With r2SCAN on r2SCAN+rVV10 geometries, we obtain for reacted SiHMe3 (split into C2H7Si (on Al and N) and CH3 (on Al)) on bare AlN(101̄0) surface (coverage = 1.08/nm2) (remark: other products may be lower) an adsorbate-induced VL shift vs. the surface before adsorption of -0.30 eV.
With LAK + defect scattering theory, we obtain for Ge on Ru's site in Ru in P63/mmc an orientationally averaged specific residual resistivity (dilute limit) of 7.80 μΩ cm per at.%.
Calculations on the reaction AlClF* → AlCl* + F* on Al/Rh-terminated RhAl(110) with RPBE//rev-vdW-DF2 (remark: this method puts whole depositions too far uphill) yield a ΔE_rxn (species adsorbed separately) of 0.57 eV.
Calculations on Ti in an interstitial position in monoclinic hafnia in P2₁/c (total magnetic moment 1 μB for q = +3 and 0 μB for q = +2) with HSE06 hybrid DFT (remark: the spin is unsure; such energies were too low in their lab check) yield a classical (Franck-Condon) emission energy for radiative electron capture at charge +3 of 1.55 eV and a vertical absorption energy for exciting an electron from the defect at charge +2 to the conduction band of 3.45 eV.